DFT results

Pd6AuLi (P4/mmm) by PBEsol -> V/N 14.5 Å³ per atom
V2Al (I4/mcm) by SOGGA -> V/N 14.0 Å³ per atom
TiCu2Al4 (R-3m) by PBEsol -> V/N 14.8 Å³ per atom
HfMnC (P-62m), -1.6% biaxial strain in the (0001) plane by r2SCAN -> V/N 10.8 Å³ per atom
Ca2HfBiO6 (C2/m) by SevenNet-0 (machine-learned potential) -> V/N 14.2 Å³ per atom
TaW3S7Se (P3m1) by GFN1-xTB (tight binding) -> V/N 17.1 Å³ per atom
Au2In2Sb (P3m1), at 3 GPa by BEEF-vdW -> V/N 25.0 Å³ per atom
MgGaF5 (C2/c) by r2SCAN -> V/N 11.7 Å³ per atom
La2Pt3Ag3 (Amm2), +1.2% biaxial strain in the (001) plane by PET-OMat-S (machine-learned potential) -> V/N 21.8 Å³ per atom
MgSc2SiO6 (P-6m2) by optPBE-vdW -> V/N 11.0 Å³ per atom
NbMoCN (P3m1) by PET-OMat-S (machine-learned potential) -> V/N 10.9 Å³ per atom
Au5Zn (P-62m) by PBEsol -> V/N 16.5 Å³ per atom
BaPbCo2O6 (P-6m2), no spin by r2SCAN -> V/N 12.6 Å³ per atom
Mg3La4Sn (R-3m) by r2SCAN -> V/N 31.2 Å³ per atom
ordered Mo0.5W0.5S3 (P4mm) by PBEsol -> V/N 28.9 Å³ per atom
NbCoNiAl (F-43m), -1.5% biaxial strain in the (001) plane by revTPSS -> V/N 12.9 Å³ per atom